the gas-phase reaction HfCpCl3 + HOSiH2OSiH2OH → Hf(OSiH2OSiH2OH)CpCl2 + HCl (second reactant: a molecular model of a pair of neighbouring silanols; surface modeled: silica) was studied in ωB97X-D3(BJ) (remark: another of the model's groups binds in the highest saddle, which may lie too low), where its activation entropy at 298 K and 1 bar (from separated reactants, singlet path) equals -239.6 J/(mol K) and its zero-point contribution to the activation enthalpy (from separated reactants, singlet path) equals -1.4 kJ/mol.